{"compound": "diamond cubic Si", "system": "pair made of B on a lattice site and a H interstitial defect, charge 0, C3v symmetry, local vibrational mode: the 2nd highest of 3, 2-fold degenerate", "method": "RPBE at r2SCAN's lattice", "harmonic wavenumber (64-site cell, one k-point) [cm-1]": 664}
{"compound": "F/Si0.5Ge0.5(100)-(2×1) at a coverage of one F on each dimer atom", "system": "etch step (*Si)2SiF2 + HF(g) → (*Si)SiF3 + *SiH (HF breaking the Si-Si back bond; once the site has reacted with 1 F2), at the Si that starts bonded to F at 1.59, F at 1.59, Si at 2.33 and Si at 2.34 Å, whose 2.34 Å bond breaks, 1.22 nm² cell", "method": "rev-vdW-DF2//r2SCAN+rVV10", "remark": "r2SCAN+rVV10 missed its lab check on barriers; one random arrangement of the alloy", "activation barrier (from the adsorbed state) [eV]": 1.50, "transition-state energy (relative to the separated reactants) [eV]": 1.05, "reverse barrier [eV]": 2.15}
{"compound": "TiCl⁻ + O dissociation channel of electron attachment to an isolated TiOCl molecule", "method": "ωB97M-V//ωB97X-D3(BJ)", "remark": "not checked against measurements", "thermochemical threshold energy at 0 K [eV]": 5.71}
{"compound": "bare Ru(0001)", "system": "reaction Hf(OiPr)4 → C12H27HfO4* + H* (by C-H scission; Hf(OiPr)4 = tetraisopropoxohafnium) at a full inhibitor layer of butanethiol (bound by BuSH → C4H9S* + ½ H2; 5.7 per nm²), less one molecule per cell,, 1.57 nm² cell, gas at 10 Pa", "method": "transition-state theory on optB88-vdW//r2SCAN+rVV10", "remark": "not checked against measurements; an unconfirmed saddle; with estimated vibrations", "Arrhenius activation energy of the reaction from the adsorbed state (250 °C) [eV]": 1.15, "log10 of the rate constant of the reaction from the adsorbed state in s⁻¹ (250 °C)": 0.3, "log10 of the reverse rate constant in s⁻¹ (250 °C)": 9.8, "log10 of the reaction probability per collision (250 °C)": -7.4}
{"compound": "amorphous In-Ga-Zn-O (In:Ga:Zn = 2:1:2)", "system": "In atom (bonded to 5 O; 3.79 Å from the defect) at interstitial H (charge +1; as a hydroxyl; nearest metals Zn at 2.4 Å, In at 2.5 Å, Ga at 2.5 Å, Ga at 2.5 Å and Zn at 2.6 Å)", "method": "LAK on r2SCAN geometries", "remark": "such values missed their lab check, which had only other elements; a learned potential made the glass", "quadrupole coupling C_Q of ¹¹⁵In [MHz]": 107}
{"compound": "gaseous MoF2(NH2)", "system": "name: amidodifluoromolybdenum", "method": "ωB97M-V without VV10//ωB97X-D3(BJ)", "remark": "not checked against measurements", "mean static electronic polarizability [Å³]": 7.15}
{"compound": "isolated system of one neutral krypton atom and one neutral tin atom", "system": "lowest electronic state found, head-on collision, by centre-of-mass energy", "method": "scalar-relativistic MP2", "remark": "not checked against measurements", "distance of closest approach (at 1 eV) [Å]": 2.441, "distance of closest approach (at 3 eV) [Å]": 2.159, "distance of closest approach (at 10 eV) [Å]": 1.829, "distance of closest approach (at 30 eV) [Å]": 1.525, "distance of closest approach (at 100 eV) [Å]": 1.195, "distance of closest approach (at 300 eV) [Å]": 0.930}
{"compound": "4H-SiC", "space_group": "#186", "system": "pair made of B substituting for C and N substituting for C, 4H polytype, charge +1, spin 1/2, on the hexagonal site of C and the quasi-cubic site of C, about C1 symmetry, nucleus: Si with 2 C at 1.87 Å, 1 N at 1.91 Å and 1 B at 1.92 Å, 1.92 Å from the atom with the most spin", "method": "HSE06", "net spin on the atom (in its Voronoi cell) [electrons]": 0.005, "net s spin on the atom (in its PAW sphere) [electrons]": -0.002, "net p spin on the atom (in its PAW sphere) [electrons]": -0.004, "net d spin on the atom (in its PAW sphere) [electrons]": 0.005}
{"compound": "amorphous Al2O3 with 7.2 F per nm²", "system": "O atom (bonded to 2 H, and to Al of the surface; donating an H bond to F) of intact adsorbed H2O, coverage 0.90 per nm²", "method": "PBEsol ΔSCF on r2SCAN+rVV10 geometries", "remark": "not checked against measurements; one small patch, and a learned potential made the glass; the surface is metastable, as it has a lower form; a bond of the surface opens", "core-level O 1s binding-energy shift (relative to O bonded to 2 H in gaseous H2O) [eV]": 1.67}
{"compound": "1:1 complex formation in water (BF(OH)2 + HF ⇄ BF2(OH)(H2O))", "method": "ωB97M-V/C-PCM//B3LYP-D4 with no outer waters", "remark": "not checked against measurements, and ωB97M-V/SMD's mean absolute error on binding constants is 8.1 log units", "log10 of the equilibrium constant at 25 °C": 1.1}
{"compound": "(Al_Zr, V_O) defect pair at the 180° domain wall parallel to (010) in the polar orthorhombic Pca2₁ phase of ZrO2", "system": "with the tetragonal pattern reversed and the polar layers in register, which is locally Pbca, charge +1, defect at (0, 0, 0) and (0.25, -0.25, 0.25) of the non-polar parent's cell, 3-fold O site, one defect per 54 Å² of wall, wall moving with oxygen crossing the cation plane", "method": "r2SCAN on r2SCAN+rVV10 geometries", "remark": "not checked against measurements; a lower path may be missing; uncorrected for its images' field, which can attract the wall", "barrier for the wall to step through the defect (easier direction) [eV]": 0.816, "barrier for the wall to step through the defect (harder direction) [eV]": 0.915, "highest overall climb for the wall to pass the defect (easier direction) [eV]": 0.941, "highest overall climb for the wall to pass the defect (harder direction) [eV]": 0.941}
{"compound": "aqueous cleavage of the Si-N bond of Si(NH2)3-NH2 (a cluster model of silicon nitride) by water (helped by acetic acid)", "system": "3 further explicit waters, etchant at 1 mol/L, associative path", "method": "PBE0-D3(BJ)/SMD//B3LYP-D4", "remark": "this method missed its lab check; in ωB97M-V/SMD it lies below a neighboring minimum, so is no barrier from that side", "Gibbs energy of the second transition state relative to the separated reactants (H transfer, 25 °C) [kJ/mol]": -16.6}
{"compound": "gas-phase electron-impact dissociative ionization BeBr2 + e⁻ → Br⁺ + BeBr + 2e⁻", "method": "CCSD(T)//ωB97X-D3(BJ)", "remark": "not checked against measurements", "thermochemical threshold energy at 0 K [eV]": 16.50}
{"compound": "gaseous [V(OH)4]2", "method": "ωB97M-V//PBE0-D3(BJ)", "remark": "a ground state's spin is unsure", "energy of the broken-symmetry singlet relative to the triplet [kJ/mol]": 0.2}
{"compound": "F2 adsorbed on bare W(110)", "system": "coverage 0.88 per nm², reacted: split into 2 × F (on W), 1 F-F bond opened", "method": "vdW-DF2", "remark": "the same calculation in r2SCAN+rVV10 missed its lab check", "reactive adsorption energy from the gas (negative if exothermic) [eV]": -7.93}
{"compound": "hydroxylated wurtzite ZnO(0001) (5.6 bridging OH/nm²) with 0.9 OH/nm² exchanged for F", "system": "1.08 nm² cell", "method": "r2SCAN+rVV10", "remark": "from a provisional projection; the polar slab has an unscreened field", "mean ICOHP of the intact back bonds to O before the modification (surface Zn bonded to 1 F of the added atoms) [eV]": -1.87, "mean ICOHP of the intact back bonds to O after the modification (surface Zn bonded to 1 F of the added atoms) [eV]": -1.72}
{"compound": "V–H bond in gas-phase VH", "method": "B2GP-PLYP-D3(BJ)//ωB97X-D3(BJ)", "remark": "not checked against measurements; a ground state's spin is unsure", "bond dissociation energy at 0 K [eV]": 2.28}
{"compound": "NiAl", "space_group": "#221", "system": "free-standing 0.74 nm thick (111) film, 9 atomic layers, both faces Al-terminated", "method": "r2SCAN", "remark": "not checked against measurements", "excess energy over the bulk crystal (0 K, surplus atoms referred to Al metal) [eV/atom]": 0.328, "excess energy per nominal surface area (0 K, surplus atoms referred to Al metal) [J/m²]": 1.67}
{"compound": "amorphous In-Ga oxide (In:Ga = 3:1)", "system": "O atom (neighbours Ga at 1.86 Å (which has 4 O), In at 2.16 Å (5 O), In at 2.26 Å (6 O); 2.71 Å from the defect) at an O vacancy holding one H (charge -1; as H on metal; the missing O was bonded to 2 In and 2 Ga; nearest metals Ga at 2.0 Å, In at 2.2 Å, In at 2.4 Å, Ga at 2.5 Å and Ga at 3.3 Å)", "method": "HSE06 ΔSCF on r2SCAN geometries", "remark": "not checked against measurements; a learned potential made the glass; it may ionize in a larger cell; metals trap two of the electrons, and in HSE06 such forms are almost never as stable as charge +1; includes a lasting rearrangement of the glass; without the cell's charged background, about 0.2 eV higher per unit of positive charge", "core-level O 1s binding-energy shift (relative to its element's mean in the defect-free film) [eV]": 0.47}
{"compound": "conversion of Al(CH3)* + H* to Al* + CH4* over the molybdenum (321) surface", "method": "harmonic transition-state theory on rev-vdW-DF2", "remark": "this method missed its lab check on barriers; a lower path, on which other bonds change too, may exist", "log10 of the forward rate constant in s⁻¹ (200 °C, per site at unit coverages)": -5.7, "log10 of the forward rate constant in s⁻¹ (300 °C, per site at unit coverages)": -2.2, "log10 of the forward rate constant in s⁻¹ (400 °C, per site at unit coverages)": 0.2, "log10 of the backward rate constant in s⁻¹ (300 °C, per site at unit coverages)": 1.0}
{"compound": "gaseous SeBr(NH2)", "system": "name: amidobromoselenium", "method": "B2GP-PLYP-D3(BJ)//ωB97X-D3(BJ)", "remark": "not checked against measurements", "vertical ionization energy [eV]": 8.89, "adiabatic ionization energy [eV]": 8.55, "vertical electron affinity [eV]": 0.18, "adiabatic electron affinity (the anion is in loosely held pieces) [eV]": 1.85, "anion vertical detachment energy (the anion is in loosely held pieces) [eV]": 3.98}
{"compound": "low-density amorphous structure of InGaZnO4 at 5.24 grams per cubic centimetre", "system": "O atom (bonded to 1 Ga and 2 Zn; to 1 In, 1 Ga and 2 Zn without the defect; 3.18 Å from the defect) at an O vacancy (charge +2; the missing O was bonded to 2 In and 2 Zn; nearest metals In at 2.4 Å, Zn at 2.4 Å, Zn at 2.5 Å, In at 2.7 Å and Ga at 3.4 Å)", "method": "LAK on r2SCAN geometries", "remark": "such values missed their lab check; a learned potential made the glass", "quadrupole coupling C_Q of ¹⁷O [MHz]": 4.22}
{"compound": "vacant O site near the boundary between non-crystalline Al2O3 and non-crystalline In3GaZn2O8", "system": "5.1 Å into the amorphous Al2O3 from interface 2, total charge +1, reaction: H in the O vacancy → the vacancy + H on a nearby anion", "method": "HISS + transition-state theory with a kT/h prefactor", "remark": "one path at one site in one model; not checked against measurements", "log10 of the zero-point-corrected forward rate per second (at 125 °C)": -17.7, "log10 of the zero-point-corrected forward rate per second (at 400 °C)": -5.0, "log10 of the zero-point-corrected reverse rate per second (at 125 °C)": 4.3, "log10 of the zero-point-corrected reverse rate per second (at 400 °C)": 8.0}
{"compound": "one Cu adatom on unsupported monolayer 1H-MoS2 with both S sites of one vertical column occupied by O", "method": "RPBE on r2SCAN+rVV10 geometries", "remark": "the same calculation in r2SCAN+rVV10 missed its lab check; a site away from the opening is lower", "binding energy (at its deepest site, against the free atom, positive if bound) [eV]": 0.60, "energy relative to an adatom on the pristine sheet (at its deepest site) [eV]": 0.18}